formula; symmetry; theory; result
Li2MnHfS4; P2/m; r²SCAN; "computed least direct gap 0.48 eV; computed band gap with spin-orbit coupling 0.46 eV"
monoclinic InVF4; C2/c; r²SCAN+U; mean electron mass 24.00 electron masses